{"formula": "Ge(111), with one Cl on each top Ge atom, after adsorbing 1.6 Cl per nm²", "case": "removal of one surface atom as GeCl(g), 1.25 nm² cell", "xc": "r²SCAN+rVV10", "remark": "not checked against measurements; a rebuilt layer, which a real surface needn't reach; an upper bound", "removal energy (at the easiest site found, with any ligands taken from the surface) [eV]": 3.86}